NbSi2 in P6_222, B_{i} migration
functional: RPBE on rescaled r2SCAN geometries
remark: not checked against measurements; by separate channels that join only at a higher energy
classical (001) in-plane migration barrier (no ZPE): 2.04 eV
Em in the (001) plane (incl. r2SCAN ZPE): 2.01 eV

Al3Ti in I4/mmm, S_{i} migration
functional: PBEsol on rescaled r2SCAN geometries
remark: not checked against measurements
classical (001) in-plane migration barrier (no ZPE): 0.77 eV
Em in the (001) plane (incl. r2SCAN ZPE): 0.73 eV

Ta2AlC in P63/mmc, N migration by the interstitial mechanism
functional: PBEsol on rescaled r2SCAN geometries
remark: not checked against measurements
classical (001) in-plane migration barrier (no ZPE): 2.62 eV
Em in the (001) plane (incl. r2SCAN ZPE): 2.58 eV

CW in P-6m2, S_{i} migration, in its equilibrium configuration S kicks out a host C atom and occupies its site
functional: RPBE on rescaled r2SCAN geometries
remark: not checked against measurements; the small cell strains the saddle, raising its energy; a lower path may have been missed
classical (001) in-plane migration barrier (no ZPE): 4.02 eV
Em in the (001) plane (incl. r2SCAN ZPE): 4.00 eV

Si2W in I4/mmm, He_{i} migration
functional: PBEsol on rescaled r2SCAN geometries
remark: not checked against measurements
classical (001) in-plane migration barrier (no ZPE): 0.69 eV
Em in the (001) plane (incl. r2SCAN ZPE): 0.63 eV

Ta2C in P-3m1, B migration by the interstitial mechanism
functional: r2SCAN meta-GGA
remark: not checked against measurements; a lower path may have been missed
classical (001) in-plane migration barrier (no ZPE): 3.72 eV
migration energy Em within the (001) plane including zero-point energy: 3.68 eV

NTa2 in P-31m, Ar_{i} migration
functional: RPBE on rescaled r2SCAN geometries
remark: not checked against measurements; the lowest interstitial has a host atom off its site, which may take a high barrier to reach; in the undisturbed crystal it would dissolve less, bind to vacancies more strongly and perhaps move faster; the small cell strains the saddle, raising its energy
classical (001) in-plane migration barrier (no ZPE): 0.85 eV
Em in the (001) plane (incl. r2SCAN ZPE): 0.84 eV

Re in P6_3/mmc, C_{i} migration
functional: PBEsol on rescaled r2SCAN geometries
remark: the same calculation in r2SCAN missed its lab check on diffusivities
classical (001) in-plane migration barrier (no ZPE): 2.60 eV
Em in the (001) plane (incl. r2SCAN ZPE): 2.56 eV

HfB2 in P6/mmm, H migration by the interstitial mechanism
functional: RPBE on rescaled r2SCAN geometries
remark: not checked against measurements
classical (001) in-plane migration barrier (no ZPE): 0.53 eV
Em in the (001) plane (incl. r2SCAN ZPE): 0.49 eV

NNb2 in P-31m, Cl_{i} migration, in its equilibrium configuration Cl kicks out a host N atom and occupies its site
functional: RPBE on rescaled r2SCAN geometries
remark: not checked against measurements; the lowest interstitial has a host atom off its site, which may take a high barrier to reach; in the undisturbed crystal it would dissolve less, bind to vacancies more strongly and perhaps move faster; the small cell strains the saddle, raising its energy; reaching this path from the most stable site may cost more
classical (001) in-plane migration barrier (no ZPE): 1.00 eV
Em in the (001) plane (incl. r2SCAN ZPE): 0.98 eV